Simulation summary

[PBE] MnP-type NiSi, ε_biax = +2.4% in the (100) plane, all other strains zero: mean nearest-neighbour (NN) spacing = 2.310 Å, d_min(Si–first shell) = 2.310 Å, maximum first-shell Si–neighbour separation r_max = 2.731 Å
[PBE] hexagonal HfTaNb₂C₄ in P6̄m2, -1.5% strain applied along the [0001] axis: mean lateral strain ε_lat = 0.280 %
[HSE06@PBE] monoclinic Sn₂Ge₂SeTe₃ in Cm, -0.8% strain applied along the [001] axis: computed minimum vertical band gap = 0.706 eV
[SevenNet-0 (machine-learned potential)] orthorhombic SnSi₂Ge₃ in Imm2: volume per atom = 24 Å^3/atom